DFT results

At the CCSD(T)//ωB97X-D3(BJ) level, the gas-phase dissociative ionization e⁻ + aniline → Ph⁺ + NH2 + 2 e⁻ shows a thermochemical threshold energy at 0 K of 12.63 eV.

At the optB88-vdW//rev-vdW-DF2 level, MoOCl3* → MoOCl2* + Cl* on Mo(321) (remark: this method puts whole depositions too far uphill) shows a reaction energy (each species adsorbed separately) of -0.77 eV.

At the PBEsol on r²SCAN geometries level, Cu-site Ta in amorphous Cu50Ta50 (site average) (remark: the same calculation in r2SCAN missed its lab check; a learned potential made the glass; only 1 site gave a value; sites were chosen for an easy hop of the host's atom) shows an activation energy of the vacancy hop relative to Cu's own (barrier difference less binding) of -0.29 eV.

At the harmonic transition-state theory on optB88-vdW//rev-vdW-DF2 level, the reaction AlH3(N(CH3)3)* → AlH2(N(CH3)3)* + H* on Al-terminated θ-CuAl2(001) (remark: the same calculation in rev-vdW-DF2 missed its lab check on barriers) shows a log10 of the forward rate constant in s⁻¹ (200 °C) of 6.5, a log10 of the forward rate constant in s⁻¹ (300 °C) of 7.8, a log10 of the forward rate constant in s⁻¹ (400 °C) of 8.6, a log10 of the backward rate constant in s⁻¹ (300 °C, per site at unit coverages) of 9.5 and a log10 of the reaction probability per collision from the gas (300 °C) of 0.0.

According to LC-ωPBE-D3(BJ)/SMD//B3LYP-D4 with no outer waters, the aqueous conversion of [VO(C2H5NO2)(OH)2(H2O)2]⁺ (distorted octahedral, singlet, ligand bound by 1 carboxyl O, protonated at amine N) to [VO(C2H5NO2)(OH)2]⁺ (tetrahedral, singlet, ligand bound by 1 carboxyl O, protonated at amine N) (balanced by liquid water; ligand, in any protonation state: glycinate) (remark: not checked against measurements) has a standard Gibbs energy change at 25 °C of -14.3 kJ/mol.

At the r2SCAN level, an O atom (bonded to 2 In and 3 Zn; to 1 In and 3 Zn without the defect; 3.14 Å from the defect) at interstitial H (charge -1; as H on metal; nearest metals Zn at 1.6 Å, Ga at 2.0 Å, Zn at 3.0 Å, Zn at 3.1 Å and In at 3.2 Å) in amorphous InGaZnO4 of low density (5.53 g/cm³) (remark: not checked against measurements; a learned potential made the glass; usually not the lowest form at this charge; without the cell's charged background, about 0.2 eV higher per unit of positive charge; with the core hole its sign may differ) shows an initial-state O 1s binding-energy shift (relative to its element's mean in the defect-free film) of -0.50 eV and an initial-state O 1s binding-energy shift (relative to the same atom without the defect) of -0.37 eV.

At the r2SCAN level, an O atom (bonded to 3 In; 2.18 Å from the defect) at an O vacancy (charge 0; the missing O was bonded to 2 In and 1 Zn; nearest metals In at 2.0 Å, Zn at 2.1 Å, In at 2.6 Å, In at 2.7 Å and Ga at 3.4 Å) in amorphous multicomponent oxide with In, Ga and Zn cations in a mole ratio of 3:1:1 (remark: not checked against measurements; a learned potential made the glass; it may ionize in a larger cell; with the core hole its sign may differ) shows an initial-state O 1s binding-energy shift (relative to its element's mean in the defect-free film) of -0.20 eV and an initial-state O 1s binding-energy shift (relative to the same atom without the defect) of 0.18 eV.

At the r2SCAN level, Si3N4 in P63/m (β-Si3N4-type structure, in compression along [10-10], other stresses relaxed) shows a transverse strain (along [0001], at 0.8% compressive strain) of 0.1 %, a transverse strain (along [0001], at 2% compressive strain) of 0.2 %, a transverse strain (along [0001], at 4% compressive strain) of 0.5 %, a transverse strain (along [0001], at 6% compressive strain) of 0.8 %, a transverse strain (along [0001], at 8% compressive strain) of 1.2 % and a transverse strain (along [0001], at 10% compressive strain) of 1.6 %.

At the PBEsol (partly with r²SCAN force constants) + T-matrix and Boltzmann transport level, a chlorine interstitial (Cl_i) in beta-CSi (charge state +1, free-carrier scattering neglected) (remark: the same calculation in r2SCAN missed its lab check on dopants that give free carriers; the defect's scattering is probably a little low; may not be converged in the phonon mesh; from a small supercell, whose images affect the defect strongly) shows a threshold defect concentration (lowering the lattice thermal conductivity at 300 K by 10%) of 3.6e+18 cm⁻³ and a threshold defect concentration (lowering the lattice thermal conductivity at 300 K by 50%) of 7.2e+19 cm⁻³.

According to DD-r²SCAN, substitutional mercury (HgC) in cubic diamond (C) (M_tot = 3 μ_B at q = +1, M_tot = 2 μ_B at q = 0) (remark: the spin is unsure; such values missed their lab check) has a relaxation energy (charge +1, from the geometry of charge 0) of 0.15 eV, a Huang Rhys factor (charge +1, from the geometry of charge 0) of 3.8, an effective phonon energy (charge +1, along the +1/0 configuration coordinate) of 39 meV, a relaxation energy (charge 0, from the geometry of charge +1) of 0.15 eV, a Huang Rhys factor (charge 0, from the geometry of charge +1) of 3.8 and an effective phonon energy (charge 0, along the +1/0 configuration coordinate) of 39 meV.

At the HSE06-D3//r²SCAN+rVV10 level, HCl adsorbed on bare anatase TiO2(001) (coverage 0.78 per nm², reacted: split into Cl (on Ti) and H (on O), 1 Cl-H bond opened) (remark: not checked against measurements; the real surface's reconstruction is left out; other products may be lower) shows a reactive adsorption energy from the gas (negative if exothermic) of -2.47 eV.

According to PBEsol, the complex formed by a missing magnesium atom and sodium at the magnesium position (VMg–NaMg) in MgO (minimum-energy geometry along the jump path) (remark: the pair may not be bound; a rival form or path lies close; not checked against measurements) has a lowest principal value of the elastic dipole (positive if it expands the crystal) (charge -3, Fermi level at the valence band top) of 12.0 eV, a middle principal value of the elastic dipole (positive if it expands the crystal) (charge -3, Fermi level at the valence band top) of 12.2 eV and a highest principal value of the elastic dipole (positive if it expands the crystal) (charge -3, Fermi level at the valence band top) of 14.0 eV.